{"compound": "ordered PtS1.5Se0.5", "system": "sheet", "method": "PBE", "remark": "doubtful", "ionization energy [eV]": 5.89}
{"compound": "BiSb3Te6", "system": "sheet", "method": "PBEsol", "ionization energy [eV]": 5.06}
{"compound": "PbPS3", "system": "sheet, +1% biaxial strain in its plane", "method": "PBE", "ionization energy [eV]": 6.11}
{"compound": "SnBiSbTe4", "system": "sheet, +1% uniaxial strain in its plane, at right angles to a shortest lattice vector", "method": "LDA", "ionization energy [eV]": 5.32}